Calculated properties

Within PBE, CuZn4 (space group C2/m, monoclinic) (under uniaxial strain of +1% in the [100] direction) is found to have a mean density of states in a window of roughly ±0.2 eV centred on EF of 0.180 states/eV per atom and an axial stress under uniaxial loading (tensile positive) of 1.289 GPa.
V2HfSi (space group Fm-3m, cubic) (under uniaxial strain of +3% in the [001] direction) was studied in LDA (remark: doubtful), where its mean density of states in a window of roughly ±0.2 eV centred on EF equals 0.981 states/eV per atom and its mean Fermi velocity ⟨vF⟩ equals 1.908 10⁵ m/s.
Within PBEsol, TaSiC2 (space group P3m1) is found to have a mean density of states in a window of roughly ±0.2 eV centred on EF of 0.220 states/eV per atom.
ordered Si0.5Sn0.5 (space group P63/mmc, hexagonal) was studied in LDA, where its mean density of states in a window of roughly ±0.2 eV centred on EF equals 0.523 states/eV per atom and its mean Fermi velocity ⟨vF⟩ equals 9.484 10⁵ m/s.
CdHgO2 (space group P4/mmm) (+3% biaxial strain in the (001) plane) was studied in PBEsol, where its mean density of states in a window of roughly ±0.2 eV centred on EF equals 0.154 states/eV per atom and its mean Fermi velocity ⟨vF⟩ equals 4.067 10⁵ m/s.
Within PBE, A15 Ta3Au (+3% (110) biaxial strain) is found to have a mean density of states in a window of roughly ±0.2 eV centred on EF of 1.333 states/eV per atom.
Within rSCAN, a two-dimensional (2D) nanosheet of Sn2ZrTe4Se2 is found to have a mean density of states in a window of roughly ±0.2 eV centred on EF of 0.254 states/eV per atom.
HfMoN2 (space group P-6m2, hexagonal) (under uniaxial strain of -3% in the [1-100] direction) was studied in r2SCAN, where its mean density of states in a window of roughly ±0.2 eV centred on EF equals 0.214 states/eV per atom and its mean Fermi velocity ⟨vF⟩ equals 2.970 10⁵ m/s.